Simulation summary

formula & space group & system & functional & remark & result \\
\hline
a-InGaZnO₄ at a low density of 5.53 g/cm³ & - & O atom (bonded to 1 Ga and 3 Zn; 3.73 Å from the defect) at an O vacancy (charge 0; the missing O was bonded to 2 In and 1 Ga; nearest metals Ga at 1.2 Å, In at 1.8 Å, In at 2.6 Å, Ga at 3.3 Å and Zn at 3.6 Å) & HSE06 on r2SCAN geometries & such values missed their lab check; a learned potential made the glass & oxygen-17 quadrupolar coupling C_Q 2.65 MHz \\
monoclinic ZrO2 & P21/c & Ru on Zr's site, net spin 1 μB at charge -1 and 0 μB at charge -2 & r²SCAN & the host also self-traps holes; from an extrapolated curve; such barriers missed their lab check, and real ones can be far lower & classical barrier to hole trapping by the defect in charge state -2, from configuration-coordinate curves 1.85 eV \\
C & Fd-3m & Be on C's site, charge -2, no free-carrier scattering, 1e20 defects/cm³ & r2SCAN + T-matrix and Boltzmann transport & this method missed its lab check on dopants that give free carriers & κph at T = 200 K 2840 W/(m·K); κph at T = 400 K 967 W/(m·K); κph at T = 600 K 682 W/(m·K) \\
wurtzite AlN with In on 16.7% of the cation sites, with the dopants confined to every second basal plane & - & stress-free, Al40In8N48 cell, single domain & HSE06 & not checked against measurements & 33 component of the piezoelectric stress tensor e 1.32 C/m²; 31 component of the piezoelectric stress tensor e -0.57 C/m²; 15 component of the piezoelectric stress tensor e -0.36 C/m²; effective piezoelectric stress coefficient e31,f of a clamped film -0.96 C/m² \\
gas-phase reaction AlCl3 → AlCl2 + Cl & - & - & a collision-limit estimate on ωB97M(2)//PBE0-D3(BJ) with Lindemann falloff & not checked against measurements & upper bound on the rate constant as log10(k/s⁻¹), 300 °C, 100 Pa N₂ -29.6 \\
an O vacancy near the interface of amorphous Al2O3 on bixbyite In2O3(001) & - & 0.0 Å into the bixbyite In2O3 from interface 1 & HISS & one site in one model; shallow levels aren't counted & ground-state defect charge q for εF at the valence-band maximum of In₂O₃ (bixbyite) 2 e; energetically favoured charge state with the Fermi level at the CB edge of bixbyite-phase In₂O₃ 0.00 e \\
SiH3I adsorbed on Si-terminated PtSi(011) (axes b < a < c) & - & - & optB88-vdW//rev-vdW-DF2 & the same calculation in rev-vdW-DF2 missed its lab check & E_ads (negative if bound) -0.53 eV; E_form (ref. SiH₄(g), HI(g), H₂(g)) -1.20 eV \\
amorphous HfO2 with 6.7 OH per nm² & - & reaction Hf(NMe2)4 → HfC8H24N4(H)* (in which the surface's O-H bond parts, with what it took from the surface in brackets; Hf(NMe2)4 = tetrakis(dimethylamido)hafnium) at a full inhibitor layer of benzenethiol (bound by PhSH + OH* → C6H5S* + H2O; 4.2 per nm²), 1.19 nm² cell & optB88-vdW//r2SCAN+rVV10 & not checked against measurements; a product has no bond to the surface, and might desorb; one patch of a glass that a learned potential made; other bonds change too & reaction energy with the products still adsorbed, referenced to the separated reactants -0.42 eV \\
wurtzite InN & - & carbon at an interstitial site (Cᵢ) & DD-RSH-CAM + a hydrogenic model with r2SCAN's band mass & an unsure finite-size correction; a lower state may be missing; this method missed its lab check & (3+/4+) charge transition level above the VBM 0.60 eV; (3+/4+) charge transition level below the CBM 0.09 eV; (2+/3+) charge transition level above the VBM 0.63 eV; (2+/3+) charge transition level below the CBM 0.05 eV; (+/2+) charge transition level above the VBM 0.66 eV; (+/2+) charge transition level below the CBM 0.02 eV \\
gas-phase dissociative ionization e⁻ + Ca(allyl)2 → Ca(allyl) + allyl⁺ + 2 e⁻ & - & - & CCSD(T)//ωB97X-D3(BJ) & not checked against measurements & thermochemical threshold at 0 K 10.66 eV \\
the gas-phase dissociation SnH3(CF3)⁻ → SnH3⁻ + CF3 & - & - & ωB97M-V//ωB97X-D3(BJ) & not checked against measurements & energy of dissociation at 0 K 1.28 eV \\
diamond cubic Si & - & gold at an interstitial site (Auᵢ), charge 0, spin 1/2, about Td symmetry, nucleus: Si with 4 Si at 2.34 to 2.44 Å and 1 Au at 2.49 Å, 2.49 Å from the atom with the most spin, mean of 4 alike & HSE06 & this charge is never the stable one; probably depends on the cell's size; the isotropic part lacks core polarization & ²⁹Si A-tensor principal component of least magnitude -47.8 MHz; ²⁹Si principal hyperfine coupling constant (intermediate in magnitude) -50.2 MHz; ²⁹Si HF tensor principal value Aii (largest in magnitude) -50.2 MHz \\
one added water molecule (whole or as two hydroxyls) in amorphous In-Ga oxide (In:Ga = 1:5) & - & at a site beside a void where it rests at charge 0 as two hydroxyls, with O bonded to Ga at 1.96 Å, Ga at 2.25 Å, In at 2.31 Å, and O bonded to Ga at 1.91 Å, Ga at 1.96 Å & HSE06 & a learned potential made the glass; not checked against measurements, and a related check on crystals missed; one site in one model & E(2 OH) − E(intact molecule) -0.33 eV \\
HfO₂, antipolar o-phase (Pbca), W on 6.25% and compensating vacancies on 3.12% of cation sites & - & 0 GPa, Hf₂₉W₂O₆₄ quasirandom supercell, single configuration & LDA & not checked against measurements & energy above the polar orthorhombic phase (Pca2_1) -13.3 meV per formula unit \\
bare TiN(100) versus amorphous Al₂O₃ with 7.2 OH per nm² & - & initial uptake of bis(cyclopentadienyl)dihydridomolybdenum after the inhibitor acetic acid (100 Pa; a layer with a one-molecule gap in each cell wherever it stays), precursor pressure of 10 Pa & transition-state theory on rev-vdW-DF2//r2SCAN+rVV10 (no better than guessing on published processes) & this method missed its lab check on sticking probabilities; first steps on ideal surfaces, not a film's selectivity; one patch of a glass that a learned potential made; the limits are for a further step that takes 1 s or no time; the slab has a lower form; this approach missed its lab check on selectivity; uptake on Al2O3 is rough; uptake on TiN(100) is rough & log₁₀ of uptake rate on TiN(100) over Al₂O₃ (lower limit, 150 °C) -15.2; log₁₀ of uptake rate on TiN(100) over Al₂O₃ (lower limit, 250 °C) -14.7; log₁₀ of uptake rate on TiN(100) over Al₂O₃ (lower limit, 350 °C) -14.5; log10(r_TiN(100)/r_Al₂O₃) upper bound (150 °C) -3.6; log10(r_TiN(100)/r_Al₂O₃) upper bound (250 °C) -0.4; log10(r_TiN(100)/r_Al₂O₃) upper bound (350 °C) 1.8 \\
Cu & Fm3̄m, #225 & substitutional magnesium (Mg_{Cu}) & LAK + defect scattering theory & - & dilute-limit defect resistivity per at.% 0.600 μΩ cm per at.% \\
interstitial O at the coincidence interface of B20 CoSi(001) with TiN(001) & - & 1 solute per 0.77 nm², 4:9 surface unit cell match, twist angle 0°, TiN strain -2.4% and -2.4% & r²SCAN & not checked against measurements; an idealized interface, with no sites tried inside the TiN; may not be fully relaxed; the host has moments that may be an artifact; the interface was relaxed in a higher electronic state & fracture-surface segregation energy of an interstitial solute relative to bulk CoSi, solute on the CoSi side (negative if bound) -4.06 eV \\
Al-doped rutile TiO₂ with 2 Al replacing Ti and 1 O vacancy per 16 formula units & - & lowest arrangement found, (001) film at -2% biaxial strain, space group Fmm2 & r2SCAN+rVV10 & not checked against measurements; the rutile cell can't hold a distortion that may lower it & O contribution to the valence band maximum 0.99; normalized projection of the CBM onto Ti atoms 0.96 \\
Ge-doped wurtzite Al₀.₇₅Sc₀.₂₅N with Ge on 6.25% of cation sites and charge-compensating vacancies on 2.08% of cation sites & - & 0 GPa, Al₃₂Sc₁₂Ge₃N₄₈ quasirandom supercell, single configuration & r2SCAN+rVV10 & - & theoretical density 3.515 g/cm3; effective polar phonon frequency normal to the c axis 608 cm⁻¹; effective polar phonon frequency parallel to c 506 cm⁻¹ \\
Cu-terminated θ-CuAl2(100) with a flat, clean surface & - & smallest surface unit cell & r2SCAN + Boltzmann transport & this method missed its lab check on pure metals & diffusivity of surface scattering, 1 - p (0 if perfectly specular) 0.441; resistivity increase due to surface scattering times film thickness, per surface, for thick films, averaged over the direction of current flow 6.43 μΩ cm nm; Δρ·d per surface, thick-film limit, I ∥ [001] 5.73 μΩ cm nm; Δρ·d per surface, thick-film limit, I ∥ [010] 7.14 μΩ cm nm; fraction of drift momentum lost in electron scattering, 1 - p, before relaxation (0 if specular) 0.378; thickness-normalised excess resistivity Δρ·d for one surface of a thick film, 100% diffuse scattering 14.59 μΩ cm nm \\
otherwise H-covered Ge(110) & - & reaction AsH2C(CH3)3(g) → AsHC(CH3)3* + H* (dissociative adsorption) at two bonded surface atoms (bare Ge and bare Ge), 1.36 nm² cell & HSE06-D3(BJ)//r2SCAN+rVV10 with a ωB97M-V cluster correction & r2SCAN+rVV10 missed its lab check on barriers & surface reaction barrier from the adsorbed reactant, E_act 1.11 eV; ΔETS with reactants at infinite separation as reference -0.08 eV; reverse activation barrier Ea(rev) 1.64 eV \\
SiGe & F4̄3m, #216 & knocked-on germanium atom, primary knock-on atom with 4 bonds to Si, given 22.6 eV of kinetic energy along [-0.2 -1 -0.57], 29° from head-on with a bonded neighbor, aimed 1.2 Å wide of the Si atom 2.1 Å ahead, one 144-atom simulation at 0 K & PBEsol on r2SCAN geometries & not checked against measurements & stored energy E_stored of the displacement damage after structural relaxation 5.49 eV \\
a random zinc-blende GaAs0.75P0.25 alloy & - & - & r²SCAN & - & a-axis length 5.611 Å; mean d(As-Ga) 2.447 Å; mean d(Ga-P) 2.379 Å \\
Heusler LuCu₂In & Fm3̄m, #225 & - & GGA-PBEsol & not checked against measurements & SF, summed over both spins 23.1 Å⁻²; vF (Fermi-surface average) 7.55 ×10⁵ m/s; N(EF) 0.357 states/(eV atom) \\